According to rev-vdW-DF2//r2SCAN+rVV10, a neutral Sb atom on N's site in H-covered GaN(000-1) (H on three top atoms in four, 1.05 nm² cell) (remark: r2SCAN+rVV10 missed its lab check; includes a rearrangement of the surface) has a surface segregation energy from the fifth atomic layer to a covered site (negative if favourable) of -2.67 eV, a segregation energy from the fifth atomic layer to a threefold top-layer site (negative if favourable) of -4.57 eV and an energy change on moving the solute from the fifth to the third atomic layer (negative if favourable) of -0.72 eV.